DFT results

Experimentally, TiSrO3 (Pm-3m) has a formation enthalpy of -1672.4 kJ/mol (298 K). DFT (LDA) gives TiSrO3 [No. 167] (remark: doubtful: it includes the strain energy of another functional's geometry) a heat of formation of -3.6 eV/atom.
DFT-HSE06 predicts that Pt2IBr3 [P1] (-2% biaxial strain in the (001) plane) has a theoretical Eg of 2.3 eV.
DFT-HSE06 gives PdHfMg [No. 129] a DOS within ~0.2 eV of EF of 0.473 states/eV per atom.
DFT-PBEsol predicts that MnPbCs2Br6 [No. 164] has a magnetization M of 0.5 Bohr magnetons per atom.